Calculated properties

1. clean W(110), reaction Hf(OiPr)4 → Hf(OiPr)3* + OiPr* (Hf(OiPr)4 = tetraisopropoxohafnium) at a full inhibitor layer of acetylacetone (enol) (bound by Hacac → C5H7O2* + ½ H2; 2.7 per nm²), less one molecule per cell,, 1.48 nm² supercell: optB88-vdW//r2SCAN+rVV10 (remark: not checked against measurements) final-state energy with products adsorbed, relative to reactants at infinite separation -1.51 eV
2. non-crystalline HfO₂ with 6.7 surface OH groups per square nanometer, reaction O-[C4H12NSi]* + Hf(OtBu)4 → O-Hf(OtBu)3* + [C4H12NSi]OtBu (Hf(OtBu)4 = tetrakis(tert-butoxo)hafnium) at a full inhibitor layer of bis(dimethylamino)dimethylsilane (bound by SiMe2(NMe2)2 + H* → SiC4H12N* + C2H7N; 1.7 per nm²), 1.19 nm² supercell: optB88-vdW//r2SCAN+rVV10 (remark: not checked against measurements; one patch of a glass that a learned potential made) final-state energy with products adsorbed, relative to reactants at infinite separation -0.56 eV
3. the reaction CCHCHC* → CHCHC* + C* on Ir(111) precovered with 3.9 O per nm², 1.03 nm² cell: r2SCAN+rVV10//rev-vdW-DF2 (remark: not checked against measurements) Δ_rE for separately adsorbed species 0.76 eV
4. amorphous SiO2 with 4.1 OH per nm², reaction Ru(PhEt)(Et-chd) → Ru(PhEt)* + Et-chd (Ru(PhEt)(Et-chd) = (1-ethyl-1,4-cyclohexadiene)(ethylbenzene)ruthenium) at a full inhibitor layer of acetic acid (bound by AcOH + OH* → C2H3O2* + H2O; 3.4 per nm²), less one molecule per cell,, 1.45 nm² cell: rev-vdW-DF2//r2SCAN+rVV10 (remark: not checked against measurements; one patch of a glass that a learned potential made; the separated products may be too high; the slab has a lower form) reaction energy from the separated reactants to the separated products 1.15 eV